First-principles data

Q: What does harmonic transition-state theory on rev-vdW-DF2 give for conversion of the ring species cyclo[CH2CH2CH2CH2CH2CH2]* to cyclo[CH2CH2CH2CH2CH2CH]* with release of H* onto Pt(111) (remark: this method missed its lab check on barriers)?
A: The log10(k_1/s⁻¹), forward step, T = 200 °C is 6.6, the log10(k_1/s⁻¹), forward step, T = 300 °C is 7.7, the log10(k_1/s⁻¹), forward step, T = 400 °C is 8.5, the log₁₀(k_−1/s⁻¹), reverse step, per site with θ = 1 for each reacting adsorbate, T = 300 °C is 6.4 and the base-10 logarithm of the reactive sticking coefficient at 300 °C is -1.1.

Task: estimate the r2SCAN+rVV10 with HSE06 band edges result for the C_Al defect in Al4Sb3As in No. 215 (alloy with ordered site occupancies) (remark: such peaks were too low in GaN; this method missed its lab check on levels).
Answer: photoluminescence peak energy for radiative recombination of a valence-band hole with the defect in charge state 0 0.64 eV

Task: estimate the r2SCAN on r2SCAN+rVV10 geometries result for a surface Ga atom (bonded to 3 N, and to Co of the adsorbate; 0.1 Å above the adsorbate-free surface's top heavy atom) beside intact adsorbed CoCp(CO)2 on clean (10-10) surface of GaN (adsorbed at a surface density of 1.01 × 10¹⁴ per cm²).
Answer: Bader charge on Ga in the ground state 1.38 e and Bader charge of Ga with the core hole (hole charge included) 1.51 e

Q: What does ωB97M-V//ωB97X-D3(BJ) give for the gas-phase dissociative ionization e⁻ + Hf(NMe2)3(O2CH) → Hf(NMe2)3⁺ + O2CH + 2 e⁻ (remark: not checked against measurements)?
A: The thermochemical onset at 0 K is 11.28 eV.

Q: What does transition-state theory on r2SCAN+rVV10 give for the reaction GeH2C4H9* → GeH3* + CH2C(CH3)2(g) (β-hydride elimination; the group's β H atom goes to the Ge atom that bore the alkyl) at the two atoms of one dimer (Ge-GeH2C4H9 and Ge-H) on otherwise H-covered Si(001)-2×1, with its top layer of Ge (cell area 2.36 nm²) (remark: not checked against measurements)?
A: The barrier-crossing rate constant at 400 °C expressed as log10(k/s⁻¹) is -10.1, the barrier-crossing rate constant at 600 °C expressed as log10(k/s⁻¹) is -4.7, the barrier-crossing rate constant at 800 °C expressed as log10(k/s⁻¹) is -1.3 and the barrier-crossing rate constant at 1000 °C expressed as log10(k/s⁻¹) is 1.1.

Q: What does LAK on r2SCAN geometries give for an O atom (bonded to 2 Ga and 1 Zn; 3.35 Å from the defect) at interstitial H (charge -1; as a hydroxyl; nearest metals Ga at 2.6 Å, In at 2.7 Å, In at 2.8 Å, In at 3.0 Å and In at 3.4 Å) in amorphous In-Ga-Zn-O (In:Ga:Zn = 3:2:1) (remark: such values missed their lab check; a learned potential made the glass; it may ionize in a larger cell; metals trap two of the electrons, and in HSE06 such forms are almost never as stable as charge +1)?
A: The C_Q(¹⁷O) is 5.50 MHz.

Q: What does PBEsol on r2SCAN+rVV10 geometries give for rutile-type TiO2 with 1 Zn on the Ti sublattice and 2 F on the O sublattice per 16-formula-unit cell (most stable configuration found, fully relaxed, C2/m symmetry, ideal rutile axes, a ≤ b) (remark: not checked against measurements)?
A: The a-axis Born effective charge averaged over the O atoms is -2.95 e, the average Born effective charge of O along the b axis is -2.95 e, the Born effective charge along c averaged over all O ions is -3.68 e, the a-axis Born effective charge averaged over the F atoms is -1.77 e, the average Born effective charge of F along the b axis is -1.77 e and the Born effective charge along c averaged over all F ions is -1.67 e.

Q: What does optB88-vdW//rev-vdW-DF2 give for (CH3)3CNH2 coadsorbed with EtCp on Ir(111) (EtCp preadsorbed at 1.9 nm⁻²) (supercell area of 1.61 nm²) (remark: the same calculation in rev-vdW-DF2 missed its lab check on clean surfaces; the clean surface's cell may differ in width)?
A: The change in adsorption energy relative to the clean surface (positive = weaker binding) is 0.15 eV.